Calculations on an adlayer of dmpd on Ru(10-11) (0.93 nm² cell, dmpd: 2,4-dimethylpentadienyl) with r²SCAN+rVV10//rev-vdW-DF2 (remark: not checked against measurements; a forced packing, past saturation) yield a ΔE_f per adsorbate at 3.2 nm^-2 vs. CH4(g) and H2(g), mean of 5.86 eV.
With RPBE//rev-vdW-DF2, we obtain for the NH2 adsorbate layer on the mixed Si–Ti termination of C54 TiSi2(131) (axis convention a < b < c) (periodic surface cell of 1.11 square nanometres) (remark: not checked against measurements) a ΔE_f per adsorbate at 0.9 nm^-2 vs. NH3(g) and H2(g), mean of -0.63 eV, a ΔE_f per adsorbate at 3.6 nm^-2 vs. NH3(g) and H2(g), mean of -0.49 eV, a ΔE_f per adsorbate at 5.4 nm^-2 vs. NH3(g) and H2(g), mean of -0.42 eV, a ΔE_f per adsorbate at 7.2 nm^-2 vs. NH3(g) and H2(g), mean of -0.29 eV, a ΔE_f per adsorbate at 9.0 nm^-2 vs. NH3(g) and H2(g), mean of -0.21 eV and a ΔE_f per adsorbate at 10.9 nm^-2 vs. NH3(g) and H2(g), mean of -0.04 eV.
With RPBE//rev-vdW-DF2, we obtain for an adsorbed SiCl layer on Si-terminated h-MoSi2(10-11) (periodic surface cell of 1.07 square nanometres) (remark: not checked against measurements; at best metastable in rev-vdW-DF2) a coverage-dependent average formation energy per adsorbate, θ = 11.2 nm⁻², relative to SiH4, HCl and H2 in the gas phase of -0.13 eV.
With RPBE//rev-vdW-DF2, we obtain for an adlayer of CN on Mo(321) (1.11 nm² cell) (remark: the surface itself rearranges; a forced packing, past saturation) a coverage-dependent average formation energy per adsorbate, θ = 11.7 nm⁻², relative to CH4, NH3 and H2 in the gas phase of 2.14 eV and a coverage-dependent average formation energy per adsorbate, θ = 12.6 nm⁻², relative to CH4, NH3 and H2 in the gas phase of 2.32 eV.